Compound & Space group & Functional & Plasma frequency [eV] & Root mean square (RMS) electron velocity on the Fermi surface [×10⁵ m/s] & Figure of merit ρ0λ [×10⁻¹⁶ Ω m²] & Minimum plasma energy ħω_p [eV] & max. plasma freq. [eV] & ρ × λ (best axis) [×10⁻¹⁶ Ω m²] \\
\hline
NaAg2MnBr6 & R3 & r2SCAN+U+rVV10 & 1.63 & 2.23 & 43.2 & 1.52 & 1.82 & 37.6 \\